At the r2SCAN+rVV10//rev-vdW-DF2 level, atomic H on Cp-precovered Ru(0001) (2.5 Cp/nm²) (1.59 nm² cell) (remark: the same calculation in rev-vdW-DF2 missed its lab check on clean surfaces; the clean surface's cell may differ in width) shows a change in adsorption energy from the clean surface (positive if weaker) of -0.14 eV.
According to r2SCAN+rVV10//rev-vdW-DF2, H2* on Br-precovered Mo(110), 6.2 Br nm⁻² (1.12 nm² cell) (remark: the same calculation in rev-vdW-DF2 missed its lab check on clean surfaces; it may split as it lands) has a change in adsorption energy from the clean surface (positive if weaker) of 0.09 eV.